Computed values

| Compound | Symmetry | Case | Functional | H adsorption energy (RPBE) [eV] | ΔE_OH* (RPBE) [eV] | ΔE(*H) − ΔE(*OH) (GGA-RPBE) [eV] |
|---|---|---|---|---|---|---|
| intermetallic GdIr | Cmcm | (010) slab | RPBE | -0.90 | -1.15 | 0.25 |